Calculated properties

Within r2SCAN, interstitial H in amorphous In-Ga-Sn-Zn oxide (In:Ga:Sn:Zn = 2:1:1:2) (mean over O sites bonded to 2 In + 1 Sn) (remark: a learned potential made the glass; not checked against measurements) is found to have a ΔE$_{site}$ relative to the average oxygen site (charge +1) of -0.23 eV.